First-principles data

compound & case & functional & remark & piezoelectric constant e33 [C/m²] & piezoelectric constant e31 [C/m²] & piezoelectric constant e32 [C/m²] & piezoelectric constant e15 [C/m²] & piezoelectric constant e24 [C/m²] \\
\hline
polar orthorhombic (Pca21) Hf0.5Zr0.5O2 with Y on 6.25% of the cation sites and compensating vacancies on 1.56% of the O sites & (111) film at +3% biaxial strain, one quasi-random Hf15Zr15Y2O63 cell, single domain, axis 1 the long one and 3 along the polarization as counted from fluorite & r²SCAN & not checked against measurements; the polar phase is strongly distorted & -2.38 & -4.54 & -3.28 & -0.53 & 0.76 \\